optB86b-vdW gives K₂PdAu₂ in #64 a volume per atom of 26.0 A^3/atom.
HSE06+D3 predicts that ZnBeS₂ in #122 has a volume per atom of 16.3 A^3/atom.